Calculated properties

Formula & Case & Functional & Remark & Result \\
\hline
gas-phase reaction LaCp3(AsH3) → LaCp3 + AsH3 & - & a collision-limit estimate on PBE0-D3(BJ) & not checked against measurements; at the collision or kT/h limit & upper-limit estimate of log10(k∞ / s⁻¹) at T = 300 °C 13.1 \\
gas-phase reaction W(CO)5(NH3) → W(CO)5 + NH3 & - & a collision-limit estimate on PBE0-D3(BJ) & not checked against measurements & upper-limit estimate of log10(k∞ / s⁻¹) at T = 200 °C 2.3; upper-limit estimate of log10(k∞ / s⁻¹) at T = 300 °C 5.0; upper-limit estimate of log10(k∞ / s⁻¹) at T = 400 °C 6.8 \\
gas-phase reaction GaEt3(OMe2) → GaEt3 + Me2O & - & a collision-limit estimate on PBE0-D3(BJ) & not checked against measurements; at the collision or kT/h limit & upper-limit estimate of log10(k∞ / s⁻¹) at T = 300 °C 13.1 \\
the gas-phase reaction WCl2(NMe2)4 → WCl2(NMe2)3 + NMe2 & - & a collision-limit estimate on PBE0-D3(BJ) & not checked against measurements & upper-limit estimate of log10(k∞ / s⁻¹) at T = 200 °C 1.7; upper-limit estimate of log10(k∞ / s⁻¹) at T = 300 °C 4.8; upper-limit estimate of log10(k∞ / s⁻¹) at T = 400 °C 7.1 \\
the gas-phase reaction NbCl4(NEt2) → NbCl4 + NEt2 & - & a collision-limit estimate on PBE0-D3(BJ) & not checked against measurements & upper-limit estimate of log10(k∞ / s⁻¹) at T = 200 °C -6.0; upper-limit estimate of log10(k∞ / s⁻¹) at T = 300 °C -1.5; upper-limit estimate of log10(k∞ / s⁻¹) at T = 400 °C 1.7 \\
gas-phase reaction Mo(CO)5(N2) → Mo(CO)4(N2) + CO & - & a collision-limit estimate on PBE0-D3(BJ) & not checked against measurements & upper-limit estimate of log10(k∞ / s⁻¹) at T = 200 °C 0.3; upper-limit estimate of log10(k∞ / s⁻¹) at T = 300 °C 3.5; upper-limit estimate of log10(k∞ / s⁻¹) at T = 400 °C 5.7 \\
gas-phase reaction [YH3]2 → 2 YH3 & - & a collision-limit estimate on r²SCAN-D4//PBE0-D3(BJ) & not checked against measurements & upper-limit estimate of log10(k∞ / s⁻¹) at T = 200 °C -13.5; upper-limit estimate of log10(k∞ / s⁻¹) at T = 300 °C -7.8; upper-limit estimate of log10(k∞ / s⁻¹) at T = 400 °C -3.8 \\
gas-phase reaction AlMe2(OMe) → AlMe2 + OMe & - & a collision-limit estimate on r²SCAN-D4//PBE0-D3(BJ) & not checked against measurements & upper-limit estimate of log10(k∞ / s⁻¹) at T = 200 °C -32.3; upper-limit estimate of log10(k∞ / s⁻¹) at T = 300 °C -23.5; upper-limit estimate of log10(k∞ / s⁻¹) at T = 400 °C -17.3 \\
gas-phase reaction SiH3(NSi2H6) → SiH3 + NSi2H6 & NSi2H6: disilylamido & a collision-limit estimate on CCSD(T)//PBE0-D3(BJ) & not checked against measurements & upper-limit estimate of log10(k∞ / s⁻¹) at T = 200 °C -31.3; upper-limit estimate of log10(k∞ / s⁻¹) at T = 300 °C -22.5; upper-limit estimate of log10(k∞ / s⁻¹) at T = 400 °C -16.3 \\
gas-phase reaction Zn(SiMe3)2 → Zn(SiMe3) + SiMe3 & - & a collision-limit estimate on ωB97M(2)//PBE0-D3(BJ) & not checked against measurements & upper-limit estimate of log10(k∞ / s⁻¹) at T = 200 °C -10.4; upper-limit estimate of log10(k∞ / s⁻¹) at T = 300 °C -5.3; upper-limit estimate of log10(k∞ / s⁻¹) at T = 400 °C -1.6 \\
gas-phase reaction Hf(NMe2)3(StBu) → Hf(NMe2)3 + StBu & - & a collision-limit estimate on ωB97M-V//PBE0-D3(BJ) & not checked against measurements & upper-limit estimate of log10(k∞ / s⁻¹) at T = 200 °C -24.9; upper-limit estimate of log10(k∞ / s⁻¹) at T = 300 °C -17.0; upper-limit estimate of log10(k∞ / s⁻¹) at T = 400 °C -11.5 \\
gas-phase reaction P(SiH3)Cl2 → PCl2 + SiH3 & - & a collision-limit estimate on PBE0-D3(BJ) & not checked against measurements & upper-limit estimate of log10(k∞ / s⁻¹) at T = 200 °C -8.8; upper-limit estimate of log10(k∞ / s⁻¹) at T = 300 °C -4.2; upper-limit estimate of log10(k∞ / s⁻¹) at T = 400 °C -0.9 \\